First-principles data

Formula, Symmetry, Theory, Remark, Result
Sr₃Sn₂Ge₂, #71, r2SCAN meta-GGA, -, unscreened free-carrier plasma energy ħω_p 3.40 eV; lowest unscreened intraband plasma energy over electric-field directions 1.96 eV; lowest plasmon energy 11.70 eV; solar absorptance of an opaque sample 55 %; luminous transmittance of a 10 nm thick film 38 %; width of the hyperbolic frequency range 0.00 eV
LaAgSnSe₃, #11, r2SCAN+rVV10, -, me* at 4° from [101] 0.56 mₑ; electron effective mass along the b axis 0.71 mₑ; effective mass of electrons in the [10−1] direction 1.1 mₑ
Rb₄Au₃Cd, #25, r2SCAN meta-GGA, -, V/N 38.3 Å^3/atom
Sr₃Au₃Ga₈, #12, r2SCAN meta-GGA, -, CIELAB lightness L* 83; CIELAB a* 1; CIELAB b* 3; CIELAB chroma C* 3
Ba₄OF₆, #186, r2SCAN meta-GGA, -, energy above hull (E_hull) 55 meV/atom; cohesion energy 5.35 eV atom⁻¹; calculated density 5.10 g/cm^3
La₂Co₃CuAs₄, #115, r2SCAN meta-GGA, "metallic, and in good metals electrons carry most of the heat", K/μ 1.72; speed of sound (longitudinal) 5.09 km/s; transverse wave speed cT 2.91 km/s; average elastic wave velocity vm 3.24 km/s; Debye temperature 373 K; κ_min 0.91 W/mK
Pd₂Pt₃In, #70, r2SCAN meta-GGA, -, formation energy -0.34 eV atom⁻¹
CeYCl₅, #11, r2SCAN+U, -, magnetic moment on the cerium atom 1.25 Bohr magnetons; magnetic moment on the yttrium atom 0.16 Bohr magnetons
C₉H₇AgN₂, #4, r2SCAN+rVV10, -, elastic constant C44 1.5 GPa; elastic constant C55 8.9 GPa; elastic constant C66 2.5 GPa; elastic constant C15 0.3 GPa; elastic constant C25 -1.3 GPa; elastic constant C35 -16.7 GPa
RbLiHgTe2, I-4m2, r2SCAN+rVV10, -, conduction-band density-of-states effective mass 0.15 mₑ; effective density of states in the conduction band at room temperature 1.4e+18 cm⁻³; energy separation to the next conduction band 2.06 eV; hole effective mass 0.56 mₑ; valence band DOS mass 1.1 mₑ; effective DOS Nv (T = 300 K) 3e+19 cm⁻³
Ba₂MnSe₂F₂, #115, r2SCAN meta-GGA, -, conduction-band density-of-states effective mass 0.92 mₑ; effective density of states in the conduction band at room temperature 2.2e+19 cm⁻³; spacing of the two lowest conduction bands in the spin channel of the CBM 0.31 eV; hole effective mass 3.5 mₑ; valence band DOS mass 5.4 mₑ; effective DOS Nv (T = 300 K) 3.2e+20 cm⁻³
La₃AuGeSe₇, #173, r2SCAN+rVV10, -, VBM-referenced center of mass of the occupied Ge 4s partial DOS -9.53 eV; occupation n_4p per Ge atom 2.3; occupation n_4p per Se atom 4.6; VBM-referenced center of mass of the occupied Se 4p partial DOS -2.28 eV
Sr₂Zn₇Ga, #115, r2SCAN meta-GGA, -, formation energy -0.28 eV atom⁻¹
Li₂YScPd₂Sn₂, #115, r2SCAN shifted to the HSE06 gap, -, ordinary refractive index at 589 nm 4.69; refractive index at 589 nm for light polarized along c 4.67
Rb₂BiHBr₆, #8, r2SCAN+rVV10, -, computed band-gap energy 3.42 eV
Ca₆Si₂ON, #225, r2SCAN meta-GGA, -, N_3d(EF) of Ca in states/(eV·Ca atom) 0.28; N_3p(EF) of Si in states/(eV·Si atom) 1.50; N_2p(EF) of O in states/(eV·O atom) 0.027; N_2p(EF) of N in states/(eV·N atom) 0.077